Formula, Space group, System, Functional, Elastic stiffness c11 [GPa], Elastic stiffness c12 [GPa], Elastic stiffness c13 [GPa], Elastic stiffness c33 [GPa], Elastic stiffness c44 [GPa]
lanthanum scandium oxide LaScO3, P3m1, keeping the LaLuO3 lattice, DFT (PBEsol), 167.8, 112.8, 51.39, 93.58, 49.39